DFT results

## AgIn3As2S2 (P-4m2)
DFT (LDA) results
K0: 63 GPa